Computed values

Calculations on Ba2Pd2Se3S (Pm) with r2SCAN meta-GGA yield a ρ of 5.604 g/cc, a mean nearest-neighbour distance of 2.632 angstrom, an a-axis lattice constant of 6.507 angstrom, a unit-cell edge length b of 5.764 angstrom, a cell parameter along the c axis of 6.577 angstrom and a β angle of the conventional unit cell of 114.7 degrees.
Calculations on a hafnium dopant on a lanthanum site in LaScGa2 (P4/mmm) (1/8 substitution) with r2SCAN meta-GGA yield a substitution energy E_sub of 1.54 eV.
Calculations on SrZnGa (100) (Imm2) (t_film = 4.6 Å) with r2SCAN meta-GGA yield an electronic DOS in a window of about ±0.2 eV centered on the Fermi energy of 0.658 states/eV per atom.
Calculations on KYTe2 (10-10) (R-3m) (t_film = 12.8 Å) with DFT (PBEsol) yield an E_vac − E_F of 3.97 eV.
With HSE06 hybrid DFT, we obtain for YAgSSe (P21) a calculated bandgap energy of 1.97 eV.
With HSE06 hybrid DFT, we obtain for β-osmium tetraphosphide a median energy of optical transitions of 5.217 eV.
Calculations on Sr2CuO2Br (11-20) (R-3m) (t_film = 6.0 Å) with HSEsol yield a calculated E_g (direct) of 2.792 eV.
With r2SCAN meta-GGA, we obtain for Pt7Ni5 (P2/m) an electronic DOS in a window of about ±0.4 eV centered on the Fermi energy of 1.024 states/eV per atom, a spin polarization near E_F of -48.52 % and a max. atomic spin moment m_s of 1.001 μB.
Calculations on MnCo2Se6 (C2/m) with rVV10 yield an E_form of -0.32 eV per atom.
With HSEsol, we obtain for VP2O7 (P21) (remark: doubtful) a calculated maximum bandgap in the neighbourhood of the Fermi energy of 2.667 eV.
With B1WC, we obtain for a lead dopant on an indium site in In2V2O7 (C2/m) (25% Pb substitution) a calculated gap between the highest occupied and lowest unoccupied levels of 0.000 eV, a net spin magnetisation per cell of 3 μB and a max. atomic spin moment m_s of 0.934 μB.
With PET-OMat-S+D3(BJ) (machine-learned potential), we obtain for SrCuBiSe3 (P21/m) a lowest zone-center optical phonon frequency (negative if imaginary) of 37.22 cm^-1.
With r2SCAN meta-GGA, we obtain for La6PSb5 (010) (C2/m) (t_film = 13.5 Å) a mean nearest-neighbour distance of 3.129 angstrom, a distance between the top and bottom atomic planes of the slab of 11.57 angstrom and a smallest interatomic separation of 2.926 angstrom.
Calculations on a neutral vacancy on the cobalt sublattice (next to 8 Co and 4 Ir) in TiIrCo6 (P4/mmm) (calculated in a cell of 32 atoms) with DFT (PBEsol) yield an electronic DOS in a window of about ±0.4 eV centered on the Fermi energy of 1.467 states/eV per atom, a spin polarization near E_F of 0.60 %, a net spin magnetisation per cell of 3.788 μB and a max. atomic spin moment m_s of 0.674 μB.
Calculations on WPt5Zn4 (101) (P4/mmm) (t_film = 5.5 Å) with DFT (PBEsol) yield a mean nearest-neighbour distance of 2.555 angstrom, a distance between the top and bottom atomic planes of the slab of 6.581 angstrom and a smallest interatomic separation of 2.530 angstrom.
Calculations on a nickel dopant on a manganese site in Hf2Mn3Fe (R-3m) (1/12 substitution) with r2SCAN meta-GGA (remark: doubtful) yield an electronic DOS in a window of about ±0.4 eV centered on the Fermi energy of 0.744 states/eV per atom, a spin polarization near E_F of -4.51 %, a net spin magnetisation per cell of 25.81 μB and a max. atomic spin moment m_s of 2.916 μB.
With r2SCAN meta-GGA, we obtain for Ge substituting for Si in Y2RuFeSi2 (P-4m2) (1 in 8) an electronic DOS in a window of about ±0.4 eV centered on the Fermi energy of 0.702 states/eV per atom.
Calculations on Cd2HgS2Se (100) (Cmc21) (t_film = 6.3 Å) with r2SCAN meta-GGA yield a surface energy per unit area of 0.42 J/m2.
Calculations on RuCo2PtAl4 (P4/mmm) with HSE06 hybrid DFT yield a mean atomic volume of 12.5 Å^3/atom.
Calculations on Al substituting for In (next to 4 P) in In2Ga2P3As (Cm) (1 in 8) with DFT (PBEsol) yield a substitution energy E_sub of -0.74 eV.
Calculations on an aluminum dopant on a cadmium site in Ag2CdSnSe4 (Pm) (1/4 substitution) with r2SCAN+D3(BJ) (remark: doubtful: it includes the strain energy of another functional's geometry) yield a substitution energy E_sub of -1.24 eV.
Calculations on the (001) surface of Ra2GeO4 (I4/mmm) (13.3 Å film) with r2SCAN+D3(BJ) yield a surface energy per unit area of 0.43 J/m2.
Calculations on a neutral vacancy on the lanthanum sublattice in LaIrRhSnP (P4/nmm) (calculated in a cell of 30 atoms) with r2SCAN+SOC yield an electronic DOS in a window of about ±0.4 eV centered on the Fermi energy of 0.467 states/eV per atom.
With r2SCAN meta-GGA, we obtain for Pd12Zn3Bi (P4/mmm) an electronic DOS in a window of about ±0.4 eV centered on the Fermi energy of 0.728 states/eV per atom.